DFT results

Task: estimate the r²SCAN result for the V_N-Al_Si complex in β-Si3N4 (q = 0, N site (3 × Si, 1.73 Å)) (remark: such values missed their lab check; the frozen core may make Si's shifts 10 to 20% too large).
Answer: initial-state Si 2p core-level binding energy shift relative to the pristine crystal for an atom 2.2 Å from the defect center 0.52 eV, initial-state Si 2p core-level binding energy shift relative to the pristine crystal for an atom 2.3 Å from the defect center 0.51 eV and initial-state Si 2p core-level binding-energy shift relative to the perfect crystal, averaged over 2 atoms 3.1 Å from the defect center -0.26 eV

Task: estimate the r²SCAN result for interstitial W in 4H-SiC (space group P63mc) (4H polytype, charge +2) (remark: such values missed their lab check; the frozen core may make Si's shifts 10 to 20% too large).
Answer: initial-state Si 2p core-level binding energy shift relative to the pristine crystal for an atom 2.2 Å from the defect center 1.33 eV, initial-state Si 2p core-level binding-energy shift relative to the perfect crystal, averaged over 2 atoms 2.3 Å from the defect center 1.45 eV, silicon 2p initial-state core-level shift (CLS) in binding energy with respect to the pristine crystal, for the one atom with the lower value among 2 inequivalent types 2.5 Å from the center of the defect 0.96 eV, initial-state Si 2p core-level binding energy shift relative to the pristine crystal for an atom 2.5 Å from the defect center (higher value of 2 inequivalent site types at that distance) 1.05 eV, initial-state Si 2p core-level binding energy shift relative to the pristine crystal for an atom 2.7 Å from the defect center 0.91 eV and initial-state Si 2p core-level binding-energy shift relative to the perfect crystal, averaged over 2 atoms 3.6 Å from the defect center 0.75 eV

Q: What does r²SCAN give for interstitial Si in zinc-blende SiGe (space group F-43m) (an ordered alloy, charge 0) (remark: such values missed their lab check; one k-point can split like atoms by about 0.3 eV; the frozen core may make Si's shifts 10 to 20% too large)?
A: The initial-state Si 2p core-level binding energy shift relative to the pristine crystal for an atom 1.3 Å from the defect center is -0.06 eV, the initial-state Si 2p core-level binding energy shift relative to the pristine crystal for an atom 1.7 Å from the defect center is 0.12 eV, the initial-state Si 2p core-level binding energy shift relative to the pristine crystal for an atom 3.1 Å from the defect center is 0.16 eV, the initial-state Si 2p core-level binding energy shift relative to the pristine crystal for an atom 3.2 Å from the defect center is 0.12 eV, the initial-state Si 2p core-level binding energy shift relative to the pristine crystal for an atom 3.5 Å from the defect center is 0.06 eV and the initial-state Si 2p core-level binding-energy shift relative to the perfect crystal, averaged over 2 atoms 3.8 Å from the defect center is 0.16 eV.

Task: estimate the r²SCAN result for the Cl_i-C_Si complex in diamond cubic Si (space group Fd-3m) (in the q = -1 charge state) (remark: such values missed their lab check; one k-point can split like atoms by about 0.3 eV; the frozen core may make Si's shifts 10 to 20% too large).
Answer: initial-state Si 2p core-level binding-energy shift relative to the perfect crystal, averaged over 3 atoms 2.1 Å from the defect center -0.10 eV, initial-state Si 2p core-level binding energy shift relative to the pristine crystal for an atom 3.3 Å from the defect center -0.08 eV, initial-state Si 2p core-level binding energy shift relative to the pristine crystal for an atom 3.7 Å from the defect center -0.15 eV, initial-state Si 2p core-level binding-energy shift relative to the perfect crystal, averaged over 2 atoms 3.9 Å from the defect center -0.58 eV, initial-state Si 2p core-level binding energy shift relative to the pristine crystal for an atom 4.0 Å from the defect center -0.59 eV and initial-state Si 2p core-level binding-energy shift relative to the perfect crystal, averaged over 3 atoms 4.1 Å from the defect center -0.32 eV

Task: estimate the r²SCAN result for the Zr_Si-F_O complex in α-quartz SiO2 (in the q = -1 charge state) (remark: such values missed their lab check).
Answer: initial-state Si 2p core-level binding energy shift relative to the pristine crystal for an atom 2.3 Å from the defect center -2.17 eV, initial-state O 1s core-level binding-energy shift relative to the perfect crystal, averaged over 2 atoms 2.4 Å from the defect center -1.50 eV, initial-state O 1s core-level binding energy shift relative to the pristine crystal for an atom 2.9 Å from the defect center -1.80 eV, initial-state O 1s core-level binding energy shift relative to the pristine crystal for an atom 3.1 Å from the defect center -1.23 eV, initial-state O 1s core-level binding energy shift relative to the pristine crystal for an atom 3.2 Å from the defect center -0.92 eV and initial-state O 1s core-level binding energy shift relative to the pristine crystal for an atom 3.3 Å from the defect center -0.67 eV

Q: What does r²SCAN give for the V_O defect in HfSiO4 (space group I41/amd) (in the q = 0 charge state) (remark: such values missed their lab check; the frozen core may make Si's shifts 10 to 20% too large)?
A: The initial-state Si 2p core-level binding energy shift relative to the pristine crystal for an atom 1.4 Å from the defect center is -0.54 eV, the initial-state Si 2p core-level binding energy shift relative to the pristine crystal for an atom 3.3 Å from the defect center is 0.04 eV and the initial-state Si 2p core-level binding energy shift relative to the pristine crystal for an atom 3.9 Å from the defect center is 0.17 eV.

Task: estimate the r²SCAN result for the O_N-B_Si complex in sinoite (Si2N2O) (in the q = 0 charge state) (remark: such values missed their lab check; the frozen core may make Si's shifts 10 to 20% too large).
Answer: initial-state Si 2p core-level binding energy shift relative to the pristine crystal for an atom 2.4 Å from the defect center 0.22 eV, initial-state Si 2p core-level binding energy shift relative to the pristine crystal for an atom 2.5 Å from the defect center 0.19 eV, initial-state Si 2p core-level binding energy shift relative to the pristine crystal for an atom 2.8 Å from the defect center 0.13 eV, initial-state Si 2p core-level binding energy shift relative to the pristine crystal for an atom 2.9 Å from the defect center 0.11 eV, initial-state Si 2p core-level binding energy shift relative to the pristine crystal for an atom 3.4 Å from the defect center -0.03 eV and silicon 2p initial-state core-level shift (CLS) in binding energy with respect to the pristine crystal, for the one atom with the lower value among 2 inequivalent types 3.5 Å from the center of the defect -0.13 eV